DFT results

| formula | space group | case | method | surface energy [J/m²] |
|---|---|---|---|---|
| AgF3 | P6122 | (11-20) surface | DFT-r2SCAN | 0.27 |